Calculated properties

vdW-DF-cx predicts that monoclinic TaPtSe4 [P2/m, no. 10] has a D(E) averaged from about 0.2 eV below to about 0.2 eV above E_F of 0.554 states/eV per atom. PBE gives WTi3Si4 [Pmm2] (-1.5% uniaxial strain along [001]) a D(E) averaged from about 0.2 eV below to about 0.2 eV above E_F of 0.497 states/eV per atom, an E_strained − E_unstrained of 1.316 meV per atom and an axial stress under uniaxial loading (tensile positive) of -1.782 GPa. AM05 gives hexagonal ThRu3Si2 [P6/mmm, no. 191] (under biaxial strain of +3% in the (11-20) plane) a D(E) averaged from about 0.2 eV below to about 0.2 eV above E_F of 0.753 states/eV per atom. LDA predicts that tetragonal LiCuPbN2 [P-4m2, no. 115] (remark: doubtful) has a D(E) averaged from about 0.2 eV below to about 0.2 eV above E_F of 0.123 states/eV per atom. r2SCAN+rVV10 gives tetragonal Cu2As [P4/nmm, no. 129] a D(E) averaged from about 0.2 eV below to about 0.2 eV above E_F of 0.318 states/eV per atom. WC predicts that orthorhombic Mo2CoNi [Pmmm, no. 47] has a D(E) averaged from about 0.2 eV below to about 0.2 eV above E_F of 0.828 states/eV per atom and an average electron speed at the Fermi level of 3.320 10⁵ m/s. LDA gives CuGeSb2S5 [P3m1] (+0.5% biaxial strain in the (0001) plane) a D(E) averaged from about 0.2 eV below to about 0.2 eV above E_F of 0.446 states/eV per atom, an E_strained − E_unstrained of 0.378 meV per atom and a mean in-plane stress σ_∥ (positive = tensile) of 0.590 GPa. PBEsol gives cubic LaGa6 [Pm-3m, no. 221] (remark: doubtful: the average over energy may be far from the value at the Fermi level itself, and can even change the other way) a D(E) averaged from about 0.2 eV below to about 0.2 eV above E_F of 1.830 states/eV per atom. optB86b-vdW predicts that Ru3Rh [Pm-3m] has a D(E) averaged from about 0.2 eV below to about 0.2 eV above E_F of 0.981 states/eV per atom and an average electron speed at the Fermi level of 6.151 10⁵ m/s. rev-vdW-DF2 gives monoclinic CTe3Se [Cm, no. 8] (cell parameters taken from CTe3S) a D(E) averaged from about 0.2 eV below to about 0.2 eV above E_F of 0.287 states/eV per atom. PW91 predicts that cubic TiCrCo4 [F-43m, no. 216] (under biaxial strain of -2.25% in the (001) plane) has a D(E) averaged from about 0.2 eV below to about 0.2 eV above E_F of 1.405 states/eV per atom, a degree of spin polarisation around E_F of -11.06 % and a maximum spin magnetic moment on a single atom of 2.695 μB. PBE+D2 gives hexagonal SiC [P-6m2, no. 187] a D(E) averaged from about 0.2 eV below to about 0.2 eV above E_F of 0.288 states/eV per atom and an average electron speed at the Fermi level of 10.68 10⁵ m/s. optB88-vdW gives cubic IrSn2 [Fm-3m, no. 225] (external pressure of 2 GPa) a D(E) averaged from about 0.2 eV below to about 0.2 eV above E_F of 0.463 states/eV per atom and an average electron speed at the Fermi level of 7.224 10⁵ m/s. revPBE gives trigonal Sn3Ge4C [P3m1, no. 156] (under biaxial strain of -2.25% in the (10-10) plane) a D(E) averaged from about 0.2 eV below to about 0.2 eV above E_F of 0.127 states/eV per atom. WC gives hexagonal VC [P6_3/mmc, no. 194] a D(E) averaged from about 0.2 eV below to about 0.2 eV above E_F of 0.688 states/eV per atom and an average electron speed at the Fermi level of 3.680 10⁵ m/s. r2SCAN gives rhombohedral Bi [R-3m, no. 166] (remark: doubtful: the k-mesh, or the interpolation on it, may be too coarse) a D(E) averaged from about 0.2 eV below to about 0.2 eV above E_F of 0.043 states/eV per atom.